First-principles data

[r2SCAN+U] LaCrSeO6 (P-31c): maximum phonon frequency = 734 cm^-1, average phonon wavenumber = 394 cm^-1, Debye temperature Θ_D based on the mean phonon frequency ⟨ω⟩ = 757 K, maximum phonon gap = 38 cm^-1, energy of zero-point lattice vibrations = 73.4 meV per atom, constant-volume specific heat (Cv, 298 K) = 0.445 J/g·K
[r2SCAN+U] Na₂VOF₄ (C2/c, No. 15): maximum phonon frequency = 1046 cm^-1, highest LO phonon frequency at Γ = 1045 cm^-1, average phonon wavenumber = 291 cm^-1, Debye temperature Θ_D based on the mean phonon frequency ⟨ω⟩ = 559 K, maximum phonon gap = 391 cm^-1, energy of zero-point lattice vibrations = 54.1 meV per atom